Simulation summary

At the DFT (r2SCAN) level, Bi substituting for Sr in tetragonal SrTiO3 (space group I4/mcm) (1 in 8) (remark: doubtful) shows a net spin moment of the cell of 0.451 μB and a largest spin moment on one atom of 0.058 μB.